r²SCAN+rVV10 run on Si(110), with one H on each top Si atom, etch step (*Si)(*SiH)2Si(CH3) + H2O(g) → (*Si)(*SiH)Si(CH3)(OH) + *SiH2 (H2O breaking the Si-Si chain bond), 1.25 nm² cell finished: length of the new Si-O bond in the product = 1.69 Å, length of the new Si-H bond in the product = 1.50 Å
r²SCAN+rVV10 run on low-cristobalite SiO₂(101) carrying 4.9 single (Q³) SiOH groups per 100 Å², reaction O-SiHCl(OH)* + H2O → O-SiH(OH)2* + HCl (co-reactant's ligand exchange; following O-H* + SiHCl3 → O-SiHCl2* + HCl and then O-SiHCl2* + H2O → O-SiHCl(OH)* + HCl; the grafted Si is bonded to one O of the surface), 1.63 nm² surface cell finished: length of the new Si-O bond in the product = 1.61 Å
r²SCAN+rVV10 run on hydroxyl-terminated α-Al₂O₃(0001), 15.3 bridging OH per nm², reaction O-H* + O-SiH(NMe2)2* → (O)2SiH(NMe2)* + HNMe2 (later ligand exchange; following O-H* + SiH(NMe2)3 → O-SiH(NMe2)2* + HNMe2; the grafted Si is bonded to one O of the surface), surface cell area 1.37 nm² (remark: other bonds change too) finished: length of the new Si-O bond in the product = 1.65 Å